Calculations on a Si dangling bond with three N back-bonds plus an added Br atom near the interface between Si3N4 and the polar faces of GaN (1.0 Å into the amorphous Si3N4 from interface 2, the N face, (000-1), of GaN against Si3N4) with HSE (remark: one site in one model; the site was built around H, so may be tight; a lower structure may be missing; the defect moves or rebonds away from this site; not checked against measurements) yield an energy of reaction for passivation, with the atomic chemical potential fixed by Br2 molecules and EF at the centre of the GaN band gap (negative if energy is released) of -0.10 eV and a reaction energy for defect + HBr → passivated defect + 1/2 H2 (negative if exothermic), Fermi level at midgap of GaN of 0.45 eV.
With r²SCAN, we obtain for a near-interface V_O plus N for SiO2 on Si(001) (interface model 3) (1.8 Å into the amorphous SiO2 from interface 1) (remark: one site in one model; includes a wider rearrangement of the stack; the defect moves or rebonds away from this site; its depth differs with its charge; not checked against measurements) an energy of passivation with N2 molecules as the source or sink of atoms (EF midway between the Si VBM and CBM, negative if exothermic) of -1.80 eV and a NH3 passivation energy E_pass with 3/2 H2 evolved (EF = Ev + Eg/2 of Si, exothermic if negative) of -0.81 eV.
Calculations on chromium on the silicon site (Cr_{Si}) in sinoite (Si2N2O) (net spin 3 μB at charge -3 and 4 μB at charge -4) with r²SCAN (remark: one charge is never the lowest (negative U); the same atoms are lower as another defect; the spin is unsure; an unsure charge correction; one charge would lose its carrier to a band; this method missed its lab check) yield a trap level Et − Ev (4−/3−) of 5.64 eV and a trap depth Ec − Et (4−/3−) of -0.02 eV.
Calculations on an In atom (bonded to 5 O at 2.05 to 2.16 Å) in In2O3 with an amorphous structure (defect-free, quenched sample 6) with LAK on r2SCAN geometries (remark: such values missed their lab check, which had only other elements; a learned potential made the glass) yield a C_Q(¹¹⁵In) of -126 MHz.